Simulation summary

- tetragonal NaSe$_{2}$ [I-42d]: r2SCAN + SOC spin-orbit-induced spin splitting in the valence band 0.00 meV, CB spin splitting 2 meV
- In2WO6 [P42/mnm]: r2SCAN + SOC spin-orbit-induced spin splitting in the valence band 0.00 meV, k-linear spin-splitting coefficient of the valence band 0.00 eV Å, CB spin splitting 0.00 meV, SOC-induced spin-splitting parameter α (conduction band) 0.00 eV Å